Calculated properties

r2SCAN with half a core hole run on amorphous indium-gallium oxide (1:1 In:Ga), O atom (of a hydroxyl; neighbours In at 2.18 Å (which has 6 O), In at 2.19 Å (6 O); H at 0.981 Å; 0.98 Å from the defect) at interstitial H (charge +1; as a hydroxyl; nearest metals In at 2.7 Å, In at 2.7 Å, In at 2.7 Å, Ga at 3.0 Å and In at 3.3 Å), broadening = 1 eV, energy calibrated to expt. ZnO peak (remark: not checked against measurements; a learned potential made the glass) finished: peak cross-section of the O K-edge absorption (1st of 2 peaks) = 0.78 Mb, peak cross-section of the O K-edge absorption (2nd of 2 peaks) = 1.54 Mb
r2SCAN with a full core hole run on amorphous indium-zinc oxide (1:3 In:Zn), O atom (neighbours Zn at 1.92 Å (which has 3 O), Zn at 2.05 Å (4 O), Zn at 2.06 Å (4 O), In at 2.18 Å (5 O); 2.78 Å from the defect) at an O vacancy (charge +2; the missing O was bonded to 4 Zn; nearest metals Zn at 2.4 Å, Zn at 2.5 Å, Zn at 2.5 Å, Zn at 2.6 Å and Zn at 2.8 Å), broadening = 1 eV, energy calibrated to expt. ZnO peak (remark: not checked against measurements; a learned potential made the glass) finished: peak cross-section of the O K-edge absorption (1st of 4 peaks) = 1.08 Mb, peak cross-section of the O K-edge absorption (2nd of 4 peaks) = 0.52 Mb, peak cross-section of the O K-edge absorption (3rd of 4 peaks) = 0.51 Mb, peak cross-section of the O K-edge absorption (4th of 4 peaks) = 0.47 Mb
r2SCAN with a full core hole run on amorphous phase of In-Ga-Zn-O with 5:1:3 cation stoichiometry, O atom (neighbours Zn at 1.84 Å (which has 3 O), Zn at 2.01 Å (5 O), In at 2.18 Å (6 O), In at 2.22 Å (6 O); 3.13 Å from the defect) at an O vacancy (charge +2; the missing O was bonded to 1 Ga and 2 Zn; nearest metals Zn at 2.4 Å, Zn at 2.5 Å, Ga at 2.7 Å, In at 2.9 Å and Ga at 3.4 Å), broadening = 1 eV, energy calibrated to expt. ZnO peak (remark: not checked against measurements; a learned potential made the glass) finished: peak cross-section of the O K-edge absorption (1st of 3 peaks) = 0.75 Mb, peak cross-section of the O K-edge absorption (2nd of 3 peaks) = 0.91 Mb, peak cross-section of the O K-edge absorption (3rd of 3 peaks) = 0.67 Mb
r2SCAN with half a core hole run on low-density a-InGaZnO4 model with ρ = 4.75 g·cm⁻³, O atom (neighbours Ga at 1.84 Å (which has 4 O), Ga at 1.84 Å (4 O), In at 2.18 Å (5 O)), pristine structure from quench run 2, 1 eV line broadening, absolute energy scale set by the measured peak of ZnO (remark: not checked against measurements; a learned potential made the glass) finished: peak cross-section of the O K-edge absorption (1st of 2 peaks) = 1.06 Mb, peak cross-section of the O K-edge absorption (2nd of 2 peaks) = 0.84 Mb